DFT results

crystal, space group, system, method, result
Ta-Co-Ir compound Ta10CoIr, C2/m, -, SevenNet-l3i5 (machine-learned potential), bulk modulus K 209 GPa
geikielite (MgTiO3), R-3, "tin at the magnesium position (Sn_Mg), 1 out of 8", HSE06 hybrid DFT, "unit-cell parameter a 5.096 Å; length of lattice vector c 14.04 Å; ⟨d_NN⟩ (dopant site, 6-fold coordination) 2.322 Å; relative change in mean atomic volume 3.419 %"
Ti-W-Co compound Ti2WCo, Cmmm, -, BLYP, N(E) within ~0.4 eV of E_F 0.933 states/eV per atom; highest spin magnetic moment among all atomic sites 0.042 Bohr magnetons
HfPtS4 (hafnium platinum sulfide), C2/m, "two-dimensional structure, 1 monolayer", r2SCAN+D3(BJ), valence band maximum below the vacuum level 6.44 eV
Ti-Rh-Pd compound Ti5Rh4Pd, P4/mmm, -, SOGGA, calculated energy band gap 0.00 eV
D022 NbPd3, I4/mmm, "zinc at the palladium position (Zn_Pd) (site 2 of 2), 1 out of 27", DFT (PBEsol), substitution energy 0.38 eV
RaAg2SnSe4 (radium silver tin selenide), I222, "(010) surface, film thickness 11.3 Å", r2SCAN meta-GGA, γ_surf 0.25 J m-2
ordered In0.875Ga0.125Te0.25Se0.75, Pm, -, r2SCAN+D3(BJ), unit-cell parameter a 7.045 Å; lattice parameter b 4.065 Å; length of lattice vector c 17.00 Å
Ga3AlP2Sb2, R3m, "(11-20) surface, 10.2 Å film", r2SCAN meta-GGA, γ_surf 0.56 J m-2
Ba-Mg-Ag compound BaMg2Ag4, I4/mmm, -, r2SCAN+D3(BJ), N(E) within ~0.4 eV of E_F 0.357 states/eV per atom
Ti6TaCo5, Immm, -, optB88-vdW, N(E) within ~0.4 eV of E_F 0.977 states/eV per atom; spin polarization ratio near the Fermi energy 7.85 %; highest spin magnetic moment among all atomic sites 0.507 Bohr magnetons
BiAlB2O6, C2, -, r2SCAN-L, calculated widest gap in the density of states around E_F 4.324 eV; calculated E_LUMO − E_HOMO 4.324 eV